Computed values

When gaseous YCl2(OiPr) (name: dichloro(isopropoxo)yttrium) is calculated with ωB97M-V//ωB97X-D3(BJ) (remark: not checked against measurements), the vertical ionization energy is 10.24 eV, the adiabatic ionization energy is 9.41 eV, the vertical electron affinity is 0.83 eV, the adiabatic electron affinity is 1.00 eV and the anion vertical detachment energy is 1.21 eV.
We ran r2SCAN on r2SCAN+rVV10 geometries on an m-ZrO2 (111) slab in vacuum (P21/c, 3 cation layers) (in-plane lattice: relaxed, reference area: as cut, surfaces: bare) (remark: not checked against measurements) and found that its surface energy (mean of both faces) is 1.24 J/m2, its energy relative to the bulk monoclinic (P21/c) phase is 636.6 meV per cation and its magnitude of the difference between its faces' vacuum levels is 0.00 eV.
We ran PBE0-D3(BJ)//ωB97X-D3(BJ) on the gas-phase ligand exchange Mo(CH2CHCH2)Cp(CO)2 + Si2H6 → MoHCp(CO)2 + CH2CHCH2SiH2SiH3 (remark: not checked against measurements) and found that its reaction enthalpy at 298 K is 151.6 kJ/mol.
We ran r2SCAN+rVV10 on rescaled rev-vdW-DF2 geometries on Cl absorbed interstitially just under the Al-terminated (001) surface of CuAl2 (θ phase) (Cl coverage of 1.4 atoms/nm², most favorable site at most 2.15 Å beneath the surface) (remark: the same calculation in rev-vdW-DF2 missed its lab check on pure metals) and found that its absorption energy (Cl taken from gaseous HCl minus ½ H2, negative if exothermic) is 2.69 eV and its energy relative to Cl on the surface is 4.29 eV.
When an O atom (bonded to 1 Si at 1.63 Å and 1 Hf at 1.97 Å with an angle of 137°; bonded to the added Hf; 2.4 Å into the amorphous SiO2 from the interface) at interstitial Hf (charge +2; 1.0 Å into the amorphous SiO2 from the interface) in a stack of m-HfO2(001) on a-SiO2 is calculated with r2SCAN ΔSCF on HSE06 geometries (remark: atoms' shifts narrowly missed their lab check; one small model of the interface; includes a wider rearrangement of the stack; atoms move off their sites), the core-level O 1s binding-energy shift (relative to the same atom without the defect) is -0.53 eV.
When pseudomorphic Ta/Zr(0001) is calculated with RPBE (remark: the same calculation in r2SCAN+rVV10 missed its lab check on wetting; the slab's magnetism may be an artefact), the energy per atom to add monolayer 1 from the unstrained bulk metal (negative if it wets) is 0.97 eV, the energy per atom to add monolayer 2 from the unstrained bulk metal is 0.14 eV, the energy per atom to add monolayer 3 from the unstrained bulk metal is 0.33 eV, the change in surface energy from the first monolayer, against the bulk metal is 1.68 J/m² and the binding energy per atom of the first monolayer against free atoms (positive if bound) is 6.51 eV.
We ran r2SCAN-D4//ωB97X-D3(BJ) on gaseous CHFBr2 (name: dibromofluoromethane) (remark: not checked against measurements) and found that its adiabatic ionization energy (the cation is rearranged) is 10.09 eV, its adiabatic electron affinity (the anion is in loosely held pieces) is 1.21 eV and its anion vertical detachment energy (the anion is in loosely held pieces) is 3.52 eV.
We ran DFT (LDA) on lanthanum-doped wurtzite Al0.67Sc0.33N (8.33% of cation sites) (ε = +3% (biaxial), (0001) film, Al28Sc16La4N48 SQS supercell, collective wurtzite-to-wurtzite inversion via the layered-hexagonal geometry) (remark: the same calculation in r2SCAN+rVV10 missed its lab check; real films switch at far lower fields) and found that its intrinsic coercive field from the path's steepest slope (forward) is 13.0 MV/cm and its intrinsic coercive field from the path's steepest slope (backward) is 13.2 MV/cm.
When a Zn atom (bonded to 4 O; 3.29 Å from the defect) at an O vacancy holding two H (charge +2; as one H on metal and a hydroxyl; the missing O was bonded to 2 In, 1 Ga and 1 Zn; nearest metals Ga at 1.9 Å, Zn at 2.1 Å, In at 2.3 Å, In at 2.5 Å and Zn at 3.3 Å) in a-InGaZnO4 cooled at a rate of 3 × 10¹² K/s is calculated with DFT-r2SCAN (remark: not checked against measurements; a learned potential made the glass; without the cell's charged background, about 0.2 eV higher per unit of positive charge; with the core hole its sign may differ), the initial-state Zn 1s binding-energy shift (relative to its element's mean in the defect-free film) is -0.04 eV and the initial-state Zn 1s binding-energy shift (relative to the same atom without the defect) is 0.15 eV.
We ran PBEsol on rescaled r2SCAN geometries on a substrate-free layer, 0.59 nm thick, parallel to the (101) plane of MoSi2 (space group No. 139) (6 atomic planes, both surfaces ending in Si 0.99 Å above the adjacent Mo plane as cut) (remark: this method missed its lab check on elements' work functions) and found that its work function is 4.99 eV.
When the gas-phase reaction InH2(iPr) → InH3 + propene is calculated with PBE0-D3(BJ) (remark: not checked against measurements), the activation enthalpy at 298 K (one step) is 139.0 kJ/mol and the activation entropy at 298 K and 1 bar (one step) is -13 J/(mol K).
We ran DFT-HSE06 on a Ru-for-W substitution in WO3 (space group No. 14) (remark: a charge may not be stable; a lower state may be missing) and found that its lowest stable charge is -4 e.
We ran r2SCAN molecular dynamics on one impact of a neutral 15 eV Ar atom on rearranged form of amorphous SiO2 with F (incident along the normal, aimed at a point 0.1 Å from the middle of the widest gap between the top atoms, on a line that passes 1.84 Å from F 0.5 Å below the top and 1.56 Å from O 1.2 Å below the top, slab at 0 K) (remark: the total energy wasn't well conserved; one trajectory, not a mean; a learned potential made the glass) and found that its greatest recoil energy of any of the slab's O atoms is 2.40 eV, its greatest recoil energy of any of the slab's Si atoms is 1.42 eV and its greatest recoil energy of any of the slab's F atoms is 1.06 eV.
We ran DFT-PBEsol on Mo (bcc) sigma-5 (210)[001] symmetric tilt boundary containing C (0.89 nm² per solute atom) (remark: only its sign in r2SCAN was checked against measurements) and found that its Rice-Wang change in the work of separation per solute atom (negative if embrittling) (solute left where the cleavage finds it) is 0.19 eV.
We ran PBE0-D3(BJ)//ωB97X-D3(BJ) on the gas-phase reaction e + MoO → O⁺ + Mo + 2e (remark: not checked against measurements) and found that its thermochemical threshold energy at 0 K is 18.87 eV.
We ran DFT-r2SCAN on a Ni interstitial defect in GaN (in the most stable geometry along its diffusion pathway) (remark: a rival form or path lies close; the supercell may bias an open shell's anisotropy; not checked against measurements) and found that its lowest principal value of the elastic dipole (positive if it expands the crystal) (charge +2, Fermi level at the valence band top) is 6.3 eV, its middle principal value of the elastic dipole (positive if it expands the crystal) (charge +2, Fermi level at the valence band top) is 16.1 eV and its highest principal value of the elastic dipole (positive if it expands the crystal) (charge +2, Fermi level at the valence band top) is 16.1 eV.
When a regular Si-Si bond near the interface of SiO2 on Si(001) (model 3) (1.5 Å into the Si from interface 1, at a site bonded to 1 O + 3 Si, Fermi level at the VBM of Si) is calculated with DFT-HSE06 (remark: one site in one model; not checked against measurements), the formation energy from the neutral site as built (charge +2) is 1.39 eV and the formation energy from the neutral site as built (charge 0) is 0.00 eV.
When substitutional N at the O site in a-InGaZnO with In:Ga:Zn = 1:4:1 (at an O site with original Ga–O bond lengths of 1.83, 1.92 and 2.15 Å) is calculated with DFT-r2SCAN (remark: a learned potential made the glass; not checked against measurements, and a related check on crystals missed; the RPA puts such levels lower in energy; one site in one model; includes a lasting rearrangement of the glass), the transition level below conduction band (+1/-1) is 0.93 eV.
We ran DFT-HSE06 on O-site Cl in amorphous Ga-Zn mixed oxide ([Ga]:[Zn] = 5:1) (at an O site with original Ga–O bond lengths of 1.87, 1.93 and 1.95 Å) (remark: a learned potential made the glass; not checked against measurements; one site in one model; includes a lasting rearrangement of the glass) and found that its transition level below conduction band (+1/-1) is -0.02 eV.
We ran PBE0-D3(BJ) on gaseous ZrFCl3 and found that its Zr-F distance (centre to ligand) is 1.873 Å, its Zr-Cl distance (centre to ligand) is 2.323 Å, its intrinsic atomic orbital charge on the central Zr is 1.46 e and its Bader charge on the central Zr is 2.48 e.
We ran PBEsol (partly with r2SCAN force constants) + T-matrix and Boltzmann transport on Pd on Si's site in 3C-SiC (space group F-43m) (charge +2, no free-carrier scattering, 1e20 defects/cm³) (remark: the same calculation in r2SCAN missed its lab check on dopants that give free carriers; the defect's scattering is probably a little low; from a small supercell, whose images affect the defect strongly) and found that its mean phonon-defect scattering rate (2 THz) is 1.2 ns⁻¹, its mean phonon-defect scattering rate (3 THz) is 16 ns⁻¹, its mean phonon-defect scattering rate (4 THz) is 550 ns⁻¹, its mean phonon-defect scattering rate (6 THz) is 67 ns⁻¹, its mean phonon-defect scattering rate (8 THz) is 88 ns⁻¹ and its mean phonon-defect scattering rate (12 THz) is 100 ns⁻¹.
When the reaction HCl* → Cl* + H* on Si-terminated C54-TiSi2(111) precovered with 10.3 Cl per nm² (surface cell area 1.36 nm²) is calculated with rev-vdW-DF2 (remark: not checked against measurements; the surface itself rearranges; the layer rearranges into a lower form than its reference; an adsorbed state may be short-lived; the layer has a lower arrangement that the search missed; may include a further rebuilding of the surface), the reaction energy (each species adsorbed separately) is -0.68 eV.
When the reaction CH2NH* → CH2N* + H* on Ru(10-11) is calculated with r2SCAN+rVV10//rev-vdW-DF2 (remark: the same calculation in rev-vdW-DF2 missed its lab check), the activation barrier from the adsorbed reactant is 1.15 eV and the energy of the transition state relative to the gas-phase reactant is -1.55 eV.
When the reaction OH(surface) + 1/2 Br2(g) → Br(surface) + 1/2 O2(g) + 1/2 H2(g) on hydroxylated monoclinic HfO2(-111) with terminal and bridging OH coverages of 2.3 and 2.3 per nm², in which 0.8 OH per nm² have been replaced by Br (1.31 nm² surface cell) is calculated with r2SCAN+rVV10 (remark: not checked against measurements), the mean reaction energy (from zero up to this coverage) is 1.29 eV.